First-principles data

[HISS] SrSnS3 (strontium tin sulfide) (space group Pnma, orthorhombic), constrained to the CaSnS3 lattice: calculated energy gap = 2.00 eV